Computed values

Formula, Space group, Case, Method, Remark, Result, experimental value
FePdAgIn, F4̄3m, -, DFT (PBEsol), -, net spin moment 0.8 μB/atom, -
Ba₂OS, R3̄m, -, PBE+D3(BJ), -, volume 27 Å3/atom, -
zinc-blende Si₀.₅Ge₀.₅, F4̄3m, -, optB88-vdW, -, theoretical direct band gap 1.576 eV, -
ZnAl₂CGe, P3m1, under 8 GPa pressure, DFT (PBE), -, volumetric mass density 4.532 g/cm3; shortest center-to-vertex distance in the Ge coordination polyhedron 2.622 Å, -
BaSr₂TiMoO₈, R3m, -, PET-OMAD-S (machine-learned potential), -, volume 15 Å3/atom, -
Al₂S₃ (aluminum sulfide), R3̄c, -, HSE06@PBE, -, theoretical direct band gap 3.652 eV, Al2S3 (P61): band gap 4.1 eV
AuIn₂Sn₂Sb, R3m, -, PET-MAD-S 1.6 (machine-learned potential), -, stiffness matrix element C44 13.58 GPa; Hill-averaged Poisson ratio 0.377; longitudinal acoustic velocity (polycrystalline average) 2.974 km s⁻¹; polycrystalline transverse sound velocity 1.324 km s⁻¹; θD from elastic constants 147.4 K, -
CrFeCo₂N₄, Cm, "(001) biaxial strain, ε = -1.5%", MACE-MPA-0 (machine-learned potential), -, volume 9 Å3/atom, -
ordered CdTe₀.₇₅Se₀.₂₅, P4̄3m, -, SevenNet-l3i5 (machine-learned potential), -, volume 35 Å3/atom, -
Co₃IrSi₄, R3, -, DFT (PBEsol), without LO-TO splitting, ω_max(Γ) 433 cm-1, -
Ta2W3VC6, Cm, -3% biaxial strain in the (010) plane, DFT (PBEsol), -, electronic DOS in a window of about ±0.4 eV centered on the Fermi energy 0.506 states/eV per atom; strain energy per atom 49.48 meV atom⁻¹; average in-plane stress (σxx + σyy)/2 (tensile > 0) -25.52 GPa, -
Ba₂HfTiO₆, Fm3̄m, -, hybrid DFT (HSE06), "doubtful: the cells may differ in a second way, such as a distortion that only some of them made, so their differences needn't come from the stated change", theoretical band-gap energy 4.0 eV, "BaHf0.5Ti0.5O3 (alloy, amorphous): optical gap 4.6 eV (film, spectroscopic ellipsometry)"
LaCuSTe, P2₁/c, -, DFT (r2SCAN), -, CBM effective mass 0.39 m_0, -
MoSSe, -, 2D sheet, GFN1-xTB (tight binding), -, CBM effective mass 0.56 m_0, -
HfZrV₂S₈, P2/m, +2.25% shear deformation between [010] and [100], TPSS, -, electronic DOS in a window of about ±0.4 eV centered on the Fermi energy 0.462 states/eV per atom; spin polarization around the Fermi energy 74.62 %; largest local spin magnetic moment μ_spin 1.097 μ_B, -
InGa₅NSb₅, Pmm2, -, optB88-vdW, doubtful: it includes the strain energy of another functional's geometry, enthalpy of formation 0.1 eV per atom, -